DFT results

At the PW91 level, rock-salt TlBr (1 1 0) (13.9 Å thick layer) shows an ionization energy of 5.3 eV.
At the DFT (LDA) level, a sheet of PbO (Pmn21) (1 layer) shows an ionization energy of 5.1 eV.